First-principles data

| Compound | System | Theory | Remark | Result |
|---|---|---|---|---|
| diamond-cubic germanium | carbon interstitial, at the measured lattice, charge 0, Cs symmetry, local vibrational mode: the highest of 3, mainly a stretch of Ge-C | r2SCAN meta-GGA | the ground state's spin is unsure | harmonic vibrational frequency shift on substituting ¹³C for the defect's ¹²C -26.1 1/cm |
| rock-salt MgO with 2 Sr for Mg in 16 formula units | one quasi-random cell, stress-free, space group Fmmm, pseudocubic axes a ≤ b ≤ c | DFT-LDA | the same calculation in PBEsol on the r2SCAN+rVV10 structure missed its lab check | high-frequency dielectric constant along a 3.35; ε^∞_bb 3.35; ε^∞_cc 3.35 |
| SiH2(NHtBu)2 adsorbed on fluorinated monoclinic HfO2(-111), with 18.3 F per nm² | coverage 0.76 per nm², intact | RPBE-D3//r²SCAN+rVV10 | not checked against measurements; the surface is metastable, as it has a lower form; a bond of the surface opens | E_ads (negative for stable adsorption) -0.93 eV |
| amorphous 1:3:2 indium-gallium-zinc oxide | Ga atom (bonded to 4 O; 3.80 Å from the defect) at an O vacancy holding one H (charge +1; as H on metal; the missing O was bonded to 1 In and 2 Ga; nearest metals Ga at 1.9 Å, Ga at 1.9 Å, In at 2.7 Å, Zn at 3.4 Å and In at 3.5 Å) | r2SCAN meta-GGA | such values missed their lab check; a learned potential made the glass | quadrupole interaction constant C_Q of the ⁷¹Ga nucleus -14.0 MHz; EFG asymmetry parameter η 0.54 |
| Co substituting for one Al atom at a depth of 4.7 Å in Al(111) | - | RPBE on rescaled rev-vdW-DF2 geometries | the same calculation in rev-vdW-DF2 missed its lab check on pure metals; a lower magnetic state may have been missed | substitutional incorporation energy of Co from its ferromagnetic elemental solid, with the displaced Al placed in solid Al -0.55 eV |
| protolytic equilibrium [TiCl3(OH)(H2O)2] ⇌ [TiOCl3(H2O)2]⁻ + H⁺ in aqueous medium | - | r²SCAN-D4/SMD//B3LYP-D4 with no outer waters and a literature proton hydration energy | the same calculation in ωB97M-V/SMD missed its lab check; the method's mean absolute error on like measurements is 4.0 log units | pKa (25 °C) -0.5 |
| C at the Σ5 (210)[001] symmetric tilt grain boundary in bcc Mo | interstitial, 1.13 solute atoms per nm² | LAK + Landauer transport | the same calculation in r2SCAN missed its lab check on pure metals' clean boundaries; may not be converged | segregation-induced change in GB specific resistance -0.001 fΩ m²; RA 0.990 fΩ m²; average electron reflection coefficient 53.6 %; area-normalized Landauer conductance 0.5414 ×10¹⁵ S/m² |
| RhH(PF3)4(ads) → RhH(PF3)3(ads) + PF3(ads) on Rh(111) | - | harmonic transition-state theory on rev-vdW-DF2 | this method missed its lab check on barriers; an adsorbed state has a lower form, perhaps behind a barrier; no saddle was found on the path | 200 °C forward rate constant, log10(k/s⁻¹) 13.0; 300 °C forward rate constant, log10(k/s⁻¹) 13.1; 400 °C forward rate constant, log10(k/s⁻¹) 13.1 |
| amorphous InGaZnO4 with a low mass density of 4.75 g cm⁻³ | Ga atom (bonded to 4 O; 3.95 Å from the defect) at interstitial H (charge -1; as a hydroxyl; nearest metals Zn at 2.5 Å, Zn at 2.5 Å, Zn at 3.2 Å, Ga at 3.6 Å and In at 3.6 Å) | HSE06 on r²SCAN geometries | such values missed their lab check; a learned potential made the glass; metals trap two of the electrons, and in HSE06 such forms are almost never as stable as charge +1 | quadrupole interaction constant C_Q of the ⁷¹Ga nucleus 29.8 MHz |
| α-cristobalite SiO2(101) with 4.9 single silanols per nm² | reaction O-SiMe3* + Hf(NEtMe)4 → O-Hf(NEtMe)3* + SiMe3(NEtMe) (inhibitor's displacement; following O-H* + SiMe3(NMe2) → O-SiMe3* + HNMe2; the grafted Si is bonded to one O of the surface), 1.63 nm² cell | r²SCAN+rVV10 | - | qB(reacting O, TS) -1.62 e; qB(reacting Si, TS) 2.95 e; qB(reacting Hf, TS) 2.45 e; qB(reacting N, TS) -1.40 e |
| F interstitial in amorphous In-Ga-Zn-O (In:Ga:Zn = 3:1:2) | at a site where it rests at charge -1 as a fluoride ion, with F bonded to Zn at 2.06 Å, In at 2.11 Å, Fermi level at the conduction band minimum, against ½F2 | HSE06 hybrid DFT | a learned potential made the glass; not checked against measurements; one site in one model; includes a lasting rearrangement of the glass | defect formation energy E^f[X^q] for q = -1 -2.69 eV |
| AlCl* + H* -> Al* + HCl* on NiAl(110) (Al/Ni termination) | - | harmonic transition-state theory on rev-vdW-DF2 | this method missed its lab check on barriers | log10(kf/s⁻¹) at 200 °C, per site at unit coverages -10.1; log10(kf/s⁻¹) at 300 °C, per site at unit coverages -6.0; log10(kf/s⁻¹) at 400 °C, per site at unit coverages -3.1; log10 kb (s⁻¹ per site, unit coverages) at 300 °C 12.0 |
| reaction Pt(acac)* → Pt* + acac* on Pt(111) | acac: acetylacetonate | harmonic transition-state theory on rev-vdW-DF2 | this method missed its lab check on barriers | 200 °C forward rate constant, log10(k/s⁻¹) 4.2; 300 °C forward rate constant, log10(k/s⁻¹) 5.7; 400 °C forward rate constant, log10(k/s⁻¹) 6.7; log10 kb (s⁻¹ per site, unit coverages) at 300 °C 11.7 |
| Th at the coincidence interface of Ir(111) with O-terminated α-quartz SiO2(0001) | one solute atom per 0.83 nm², matched at 13:4 surface cells, rotated by 13.9°, SiO2 strained by -0.4% and -0.4% | RPBE | not checked against measurements; an idealized interface, with no sites tried inside the SiO2; the partner has distorted | ΔE_seg for the most stable segregation site, bulk Ir substitutional reference (negative = attractive) -6.94 eV |
| SiMe3(OEt) adsorbed on bare Cu2O(111) | coverage 0.81 per nm², intact | RPBE-D3//r²SCAN+rVV10 | not checked against measurements | E_ads (negative for stable adsorption) -1.36 eV |
| anatase titanium dioxide | titanium-site aluminum, charge +1, spin 1, about Cs symmetry, nucleus: Al with 6 O at 1.87 to 2.06 Å, part of the defect, 1.98 Å from the atom with the most spin | r²SCAN on HSE06 geometries | a lower, rearranged state exists; the sign means little, as η is near 1 | ²⁷Al nuclear quadrupole coupling constant (NQCC) 4.00 MHz |